| compound | space group | case | measured | method | remark | result |
|---|---|---|---|---|---|---|
| ordered In0.5Al0.5N | Cm | zinc-on-aluminum substitution (ZnAl) (site 1 of 3), substituted fraction x = 1/9 | - | PBE | doubtful: the moment doesn't fit the electron count, so bands are partly filled on this k-mesh | total spin magnetic moment of the cell 0.830 μB; maximum atom-resolved spin moment 0.146 μB |
| W2TaMoGe2Si6 | I4mm | - | - | MACE-MPA-0 (machine-learned potential) | - | Hill shear modulus 163.0 GPa; Hill-averaged Young's modulus 400.5 GPa; max. Γ phonon freq. (computed cell) 401.3 cm^-1; mixing energy relative to WMoGeSi3 and WTaGeSi3 in the P4mm structure 0.883 meV per atom |
| AlCl3 | C2/m | sheet, 4 layers | - | r²SCAN+D4 | - | direction-averaged hole mass m_h (harmonic mean) 1.831 m_e |
| CdGePAs | R3m | - | - | r2SCAN | - | enthalpy of formation 0.0 eV per atom |
| β-trisilicon tetranitride | - | neutral native silicon interstitial (Si_i), calculated in a cell of 28 atoms | undoped Si3N4 (amorphous): band gap 5.0 eV (approximate value) | HSE06 | - | calculated widest band gap in the vicinity of the Fermi level 2.084 eV; calculated ε(lowest unoccupied) − ε(highest occupied) 1.908 eV |
| Al3Zn | Pm-3m | Cd substituting for Al, 1 in 24 | - | PBE | - | ΔE_sub 0.5 eV |
| cubic barium metastannate | Pm-3m | - | BaSnO3 (cubic perovskite, Pm-3m): electron mass 0.19 m_e (film, 1.6e+19 carriers per cm³, n-type doped) | PBEsol | - | average electron effective mass 0.16 m_e |
| ordered Hf0.5Ti0.5N | P4/mmm | - | - | PBE | doubtful: it includes the strain energy of another functional's geometry | enthalpy of formation -1.8 eV per atom |